When gas-phase Sb(N(CH3)2)3 + CH3OH → Sb(N(CH3)2)2(CH3O) + HN(CH3)2 is calculated with ωB97X-D3(BJ), the first reactant's reacting Sb–N bond length is 2.01 Å, the Mayer's bond order for the reacting antimony-nitrogen bond in the first-listed reactant is 0.89, the Hirshfeld charge q_Sb in reactant 1 is 0.45 e, the bond distance d(H–O) (reactant 2, reacting bond) is 0.96 Å and the second-reactant Mayer bond order for the H–O bond that undergoes reaction is 0.98.